Simulation summary

Compound & Symmetry & System & Functional & Volume [Å^3/atom] \\
\hline
Ag1 Au6 In2 & C2/m, no. 12 & - & PBEsol & 18.0 \\
AgZr3C2 & P63/mmc & - & PBEsol & 15.5 \\
Ba1 Ca2 I6 & P-31m, no. 162 & under an applied pressure of 1 GPa & r2SCAN+rVV10 & 41.7 \\
Cu1 La2 Ni1 Si4 & Amm2, no. 38 & +1.2% biaxial strain parallel to (001) & PBEsol & 18.1 \\
ordered LiCNTe0.5Se0.5 & P3m1, no. 156 & - & r2SCAN & 26.0 \\
In2Ga2Al2AsN5 & C2 & - & PBEsol & 13.9 \\
Hg1 Se3 Sn2 & I4/mmm, no. 139 & - & SCAN & 25.8 \\
Ag2 Mg1 Se4 Zr1 & I-4, no. 82 & - & PET-OMat-S (machine-learned potential) & 28.0 \\
B1 Ga1 N2 & P-6m2, no. 187 & under an applied pressure of 2 GPa & r2SCAN+D4 & 11.9 \\
Al4 N6 Sc1 Y1 & Pm, no. 6 & uniaxial strain ε = +2.4% along [001] & MACE-MPA-0 (machine-learned potential) & 10.8 \\
Ta3HfO8 & I4/mmm & - & MACE-MPA-0 (machine-learned potential) & 10.6 \\
Cd1 Cs2 Se3 Sn1 Te1 & Cm, no. 8 & - & HSE06 & 36.4 \\